Computed values

TaIrTe4 (P21/m) by r²SCAN+rVV10 → mass density 8.99 g/cm³, energy relative to the most stable decomposition products 11 meV per atom, E_coh 4.73 eV atom⁻¹, electronic DOS g(EF) 0.16 per eV per atom
LiCu2P2 (I4/mmm) by r2SCAN meta-GGA → lowest principal value of ρe-ph at 300 K from the r2SCAN functional 8.52 μΩ cm, maximum-to-minimum directional resistivity ratio from the r²SCAN functional 1.3, phonon contribution to the electrical resistivity at 77 K (Ziman formula) 1.37 μΩ cm, r2SCAN phonon-limited TCR at 300 K 0.384 % per K, electron transport lifetime τtr at 300 K (Drude model, r2SCAN) 20.3 fs, Drude plasma frequency calculated with r2SCAN 4.90 eV
MoNa2O4 (Fd-3m) by HSE06 hybrid DFT → theoretical energy band gap 6.0 eV; vs measured: optical gap 4.57 eV (absorption edge from [F(R)hv]^2 plot, UV-Vis diffuse reflectance)
Ba4Rb2O (C222) by r²SCAN+rVV10 → mass density 2.70 g/cm³, energy relative to the most stable decomposition products 41 meV per atom, E_coh 2.68 eV atom⁻¹, electronic DOS g(EF) 0.74 per eV per atom
PdSr2LiH6 (P4/mmm) by linear response in r²SCAN → electron-phonon mass enhancement parameter λ 0.73
Cs5GeP3 (P-62m) by r2SCAN meta-GGA → net spin moment 0.0 μ_B/atom
Pd2BaP2 (I4/mmm) by r2SCAN meta-GGA → solar absorptance of a flat surface 47 %, quasi-static Q_LSPR (−ε1/ε2) at 633 nm 0.03, reflectance at 633 nm 40 %, light transmittance τv of a layer of thickness 10 nm under daylight illumination 56 %, difference in reflectivity between polarization directions at a wavelength of 633 nm 15 points
Ca5Ge5H2Br14 (P3m1) by vdW-DF-cx → mass density 3.66 g/cm³, energy relative to the most stable decomposition products 43 meV per atom